Calculated properties

| Compound | Space group | Theory | Result |
|---|---|---|---|
| RbCeBe2Cl8 | R-3, #148 | r2SCAN+U shifted to the HSE06 gap | refractive index at 589 nm (E ⊥ c) 1.64; refractive index at 589 nm for light polarized along c 1.65 |
| RbNaWS4 | P21/m | r2SCAN+rVV10 shifted to the HSE06 gap | n(589 nm) at 4° from c 2.41; refractive index at 589 nm nearly parallel to a* 2.42; refractive index for 589 nm light polarised parallel to the b-axis 2.47 |
| Li3V(PO4)2 | P-1, #2 | r2SCAN+U shifted to the HSE06 gap | n(589 nm) at 25° from c 1.69; RI at 589 nm (vibration direction 56° from b) 1.73; refractive index at 589 nm in a direction 29° from the a axis 1.78 |
| LiRuF4 | P2_1/c, #14 | r2SCAN shifted to the HSE06 gap | refractive index at 589 nm normal to the bc plane 1.72; refractive index for 589 nm light polarised parallel to the b-axis 1.97; refractive index at 589 nm for light polarized along c 2.03 |
| Tl2Ag2PuSe4 | C2/m, #12 | r2SCAN+rVV10 shifted to the HSE06 gap | refractive index at 589 nm in a direction 32° from the a axis 2.80; RI at 589 nm (vibration direction 32° from b) 2.92; refractive index at 589 nm for light polarized nearly perpendicular to the ab plane 3.00 |
| SrAgGe2O6 | C2/c, #15 | r2SCAN shifted to the HSE06 gap | n(589 nm) at 14° from c 2.22; refractive index at 589 nm in a direction 34° from the a axis 2.67; refractive index for 589 nm light polarised parallel to the b-axis 3.11 |
| MnBr2 | P-3m1 | r2SCAN+U+rVV10 shifted to the HSE06 gap | refractive index at 589 nm (E ⊥ c) 2.01; refractive index at 589 nm for light polarized along c 1.97 |
| ZnCoTe3O8 | C2 | r2SCAN+U shifted to the HSE06 gap | refractive index at 589 nm in a direction 36° from the a axis 2.03; refractive index for 589 nm light polarised parallel to the b-axis 2.05; n(589 nm) at 27° from c 2.18 |